Calculated properties

Task: estimate the DFT (r2SCAN) result for La2CuGaSi [Cmcm].
Answer: signed spin polarisation of the current (majority +, minority −) 0.0 %